r2SCAN meta-GGA predicts that the intermetallic La3Ir (021) surface (Pnma, #62) has an electron work function of 2.8 eV. r2SCAN meta-GGA gives the α-zirconium monosilicide (110) surface an electron work function of 3.7 eV. r2SCAN meta-GGA predicts that the (110) face of rhodium palladium boride RhPdB (Fdd2, #43) has an electron work function of 4.7 eV. DFT (PBEsol) gives the (131) face of hafnium nitride Hf6N5 (C2/m, #12) an electron work function of 2.7 eV. r2SCAN meta-GGA predicts that the (110) surface of La5AsS4 (I4/mmm) has an electron work function of 2.2 eV. DFT (PBEsol) gives the intermetallic Dy5AuTl4 (215) surface (P4/mmm, #123) an electron work function of 3.4 eV. r2SCAN+rVV10 predicts that the (010) surface of NiPd2Te2 (Ibam) (no spin) has an electron work function of 4.7 eV. r2SCAN meta-GGA gives the (100) surface of W2AlB2 (P4/mbm) an electron work function of 4.4 eV. r2SCAN meta-GGA predicts that the (02-21) face of iron nickel antimonide Fe2Ni9Sb (P-3m1, #164) has an electron work function of 4.9 eV. r2SCAN meta-GGA gives the intermetallic Mn3Pd7 (100) surface (C2/m, #12) an electron work function of 4.3 eV. r2SCAN meta-GGA gives the (201) surface of TiW2Si6 (C222) an electron work function of 4.5 eV. r2SCAN+rVV10 predicts that the Zr2GeTe (10-12) surface (P63/mmc, #194) has an electron work function of 3.4 eV. r2SCAN meta-GGA predicts that the intermetallic Li2IrGa (110) surface (F-43m, #216) has an electron work function of 3.7 eV. r2SCAN+rVV10 predicts that the intermetallic TiW7 (12-38) surface (R-3m, #166) has an electron work function of 4.3 eV. r2SCAN meta-GGA predicts that the intermetallic NbMo3 (103) surface (Immm, #71) has an electron work function of 3.8 eV. r2SCAN+rVV10 gives the (0001) surface of CaNi3 (R-3m) an electron work function of 2.8 eV.